gaseous Si(NHtBu)2⁺, doublet, cation of: bis(tert-butylamido)silicon
functional: ωB97X-D3(BJ)
center-to-ligand Si-N separation: 1.658 Å
N–Si–N valence angle: 118 degrees

gas-phase dissociative ionization e⁻ + Ir(acac)(C2H4) → Ir(C2H4)⁺ + acac + 2 e⁻, acac: acetylacetonato
functional: PBE0-D3(BJ)//ωB97X-D3(BJ)
remark: not checked against measurements
thermochemical threshold at 0 K: 11.17 eV

Ir_6/CH₃–Si(111) (one CH₃ on each top-layer Si atom), unreacted with the surface
functional: HSE06+D3(BJ)//r2SCAN+rVV10
remark: the same calculation in r2SCAN+rVV10 missed its lab check; may include a change of the surface itself; a larger cell may hold a lower, longer shape; rests on an intact structure that is metastable against reacting with the surface; the flat form isn't level
energy of the heaped or upright form less the flat-lying form: -1.09 eV

polar Pca2₁ phase of ZrO₂ with 6.25 cat.% Ti, (001) film at 0% biaxial strain, one quasi-random Zr30Ti2O64 cell
functional: r2SCAN+rVV10
remark: not checked against measurements
theoretical energy band gap (counting any defect levels): 3.42 eV

one Na adatom on freestanding perfect 1H-MoS₂ monolayer with the in-plane lattice expanded by 6% biaxially
functional: r2SCAN+rVV10
remark: this method missed its lab check
E_sheet + E_free atom − E_sheet+atom at the most stable site: 2.42 eV
energy at the top of the pass-through barrier, relative to the atom far from the sheet: 1.95 eV
energy relative to bulk Na at its deepest site: -1.29 eV
energy at the through-sheet saddle point with respect to bulk sodium: 3.08 eV

Cl/Ge(100)-(2×1) with Cl-Ge-Ge-Cl dimers, etch step (*Ge)2(*GeCl)GeCl + MeOH(g) → (*Ge)2(*GeCl)Ge(OCH3) + HCl(g) (MeOH replacing Cl), 1.28 nm² cell
functional: r2SCAN+rVV10
new Ge-O bond length in the product: 1.77 Å

Ni(NO)* → Ni* + NO* on the Ni(111) surface
functional: optB88-vdW//rev-vdW-DF2
remark: this method puts whole depositions too far uphill; a ligand is bound by another atom than usual
energy change of the surface reaction, each species adsorbed on its own: -0.02 eV

CH_ads + O_ads → OH_ads + C_ads on the (10-15) surface of ruthenium
functional: harmonic transition-state theory on optB88-vdW//rev-vdW-DF2
remark: the same calculation in rev-vdW-DF2 missed its lab check on barriers
log10 of the forward rate coefficient in s⁻¹ per surface site at 200 °C, for unit coverages of the reactants: 1.2
log10 of the forward rate coefficient in s⁻¹ per surface site at 300 °C, for unit coverages of the reactants: 3.2
log10 of the forward rate coefficient in s⁻¹ per surface site at 400 °C, for unit coverages of the reactants: 4.7
300 °C reverse rate constant per site at unit coverages, log10(k/s⁻¹): 6.5

amorphous In-Ga-Sn oxide (In:Ga:Sn = 1:1:1)
functional: TASK
remark: a learned potential made the glass; not checked against measurements
average electron effective mass: 0.280 m_0

gaseous AuI⁺, doublet, cation of: gold monoiodide
functional: ωB97X-D3(BJ)
d(Au–I): 2.503 Å

hexagonal gallium nitride, (Sc_{Ga}–V_{N}) defect complex, net spin 0 μB at charge +3 and 1 μB at charge +2, in a metastable form at charge +3
functional: DFT-r2SCAN
remark: the pair isn't bound at some charges; one charge would lose its carrier to a band
mass-weighted displacement ΔQ between charge states +3 and +2: 3.31 amu^½ Å
max. atomic displacement, +3/+2: 0.23 Å

Xe–Ba pair (neutral atoms, isolated), lowest electronic state found, spin-unrestricted
functional: scalar-relativistic r2SCAN
remark: spin-contaminated, so the true ground state's may differ
net unpaired electron count at an internuclear distance of 0.8 Å: 0.00

(0001) face of beta-Si₃N₄ carrying 6.0 NH₂ and 6.0 NH groups per square nanometer, etch step (*N)2(*NH)SiF + NH3(g) → (*N)2SiF(NH2)···*NH2 (NH3 adding across the Si-N back bond (to *NH)), 1.50 nm² cell
functional: HSE06-D3(BJ)//r2SCAN+rVV10
theoretical band gap of the thin slab before the reaction step, including surface states: 4.30 eV
E_HOMO − E_vac of the slab before reaction: -5.05 eV
E_LUMO (slab, before reaction, vs. vacuum): -0.74 eV
theoretical E_g of the thin slab at the TS, surface states included: 4.11 eV
theoretical electronic gap of the thin slab model with surface-bound products, counting surface states: 4.14 eV

monoclinic ZrO2 [P21/c], Al on Zr's site, net spin 2 μB at charge +1 and 1 μB at charge 0
functional: DFT-r2SCAN
remark: the same atoms are lower as another defect; the host also self-traps holes; such energies were too low in their lab check
vertical photoionisation energy for hole release from charge state +1: 0.77 eV

otherwise H-covered Si(001)-2×1, reaction Si2H6(g) → SiH3* + SiH3* (dissociative adsorption; SiH3 goes to the P atom and SiH3 to the Si atom) at the two atoms of one dimer (bare Si and bare P), 2.36 nm² cell
functional: RPBE//r2SCAN+rVV10
remark: not checked against measurements
adsorption energy before reaction (negative if bound): 0.36 eV
energy of the product relative to the separated reactants: -0.08 eV

freestanding (101)-oriented Hf₀.₅Zr₀.₅O₂ thin film 8 cation layers thick, cut from the ferroelectric orthorhombic Pca2_1 phase, polar axis c, Hf and Zr in alternate planes, with 1 H2O taken up on each face and 1 × (H⁺ taken off on the positive face and H⁺ added on the negative face) per 37 Å² cell
functional: PBEsol on r2SCAN+rVV10 geometries
remark: not checked against measurements
γ_surf (mean of both faces, relative to the crystal and free H2O at 0 K): 0.83 J/m^2
E_form from bulk monoclinic P21/c and free molecular H₂O at 0 K: 292.5 meV per cation
E_rel of the parent crystal (reference: bulk monoclinic P21/c): 55.2 meV per cation
energy change per cell on H₂O uptake, relative to the bare film (negative if favourable): -4.619 eV

a-In–Ga–Zn–O with cation ratio In:Ga:Zn = 2:1:1, O atom (bonded to 1 In and 3 Zn at 1.92 to 2.13 Å), defect-free, quenched sample 7
functional: r2SCAN with semicore states
remark: such values missed their lab check; a learned potential made the glass
electric quadrupole coupling constant C_Q of the O-17 nucleus: -2.64 MHz

HCN adsorbed on the Si-terminated C54 TiSi₂(111) surface
functional: rev-vdW-DF2
remark: this method missed its lab check on binding energies
free energy of adsorption with harmonic vibrational contributions at 200 °C and 10 Pa: -0.39 eV
free energy of adsorption with harmonic vibrational contributions at 300 °C and 10 Pa: -0.13 eV
free energy of adsorption with harmonic vibrational contributions at 400 °C and 10 Pa: 0.13 eV

gas-phase protolysis Ir(C2H4)2Cp + HCOOH → Ir(C2H4)2(HCOO) + CpH
functional: ωB97X-D3(BJ)
Ir–C interatomic distance for the bond that reacts in the first reactant: 2.19 Å
Ir–C Mayer bond order in the first reactant (reacting bond): 1.98
Ir partial charge in the first reactant (Hirshfeld scheme): 0.20 e
d(H–O) of the reacting bond in the second reactant: 0.97 Å
H–O Mayer bond order in the second reactant (reacting bond): 0.95

a-Al₂O₃ with an OH site density of 7.2 sites/nm², inhibitor layer of ethanethiol (bound by EtSH + OH* → C2H5S* + H2O), 1.11 nm² cell
functional: r2SCAN+rVV10
remark: this method missed its lab check on layers' densities and losses; one patch of a glass that a learned potential made; the slab has a lower form
reaction energy per newly adsorbed molecule as the surface density rises from 0 to 0.9 molecules/nm²: 0.21 eV
reaction energy per newly adsorbed molecule as the surface density rises from 0.9 to 1.8 molecules/nm²: 0.20 eV
reaction energy per newly adsorbed molecule as the surface density rises from 1.8 to 2.7 molecules/nm²: 0.08 eV
reaction energy per newly adsorbed molecule as the surface density rises from 2.7 to 3.6 molecules/nm²: 0.25 eV

Xe–Ta pair (neutral atoms, isolated), lowest electronic state found
functional: scalar-relativistic r2SCAN
energy spacing of the two most stable electronic configurations identified at an interatomic distance of 3.25 Å: 0.11 eV
energy spacing of the two most stable electronic configurations identified at an interatomic distance of 3.5 Å: 0.10 eV

ZrO₂ in the polar orthorhombic Pca2_1 structure with Y replacing 6.25% and Ti replacing 3.12% of the cations, charge-balanced by vacancies on 1.56% of the O sites, stress-free, one quasi-random Zr29Y2TiO63 cell
functional: r2SCAN+rVV10
mean q_B(Y): 2.25 e
mean q_B(Zr): 2.69 e
mean q_B(Ti): 2.32 e
mean q_B(O): -1.35 e

exit-channel complex of the gas-phase MoCl₅ + BH₃ → MoHCl₄ + BH₂Cl ligand exchange, doublet
functional: PBE0-D3(BJ)//ωB97X-D3(BJ) (ωB97X-V for some structures)
remark: not checked against measurements
enthalpy relative to the separated reactants at 298 K: -103.4 kJ mol⁻¹

elementary step Ti(NH₃)F₃* → TiF₃* + NH₃* on TiN(100) with mixed N/Ti termination
functional: r2SCAN+rVV10//rev-vdW-DF2
remark: the same calculation in rev-vdW-DF2 missed its lab check
E_TS − E_IS, with the adsorbed reactant as initial state: 0.94 eV